Calculated properties

Within DFT-r2SCAN, a neutral O vacancy (VO) in YRuO3 (Pnma) (8d (0.19, 0.56, 0.68), O-rich chemical potentials) is found to have a formation energy E_f of 4.53 eV.
Within DFT-r2SCAN, a neutral Sr vacancy in SrMgGe (Pnma) (Sr-rich) is found to have a formation energy E_f of 2.30 eV.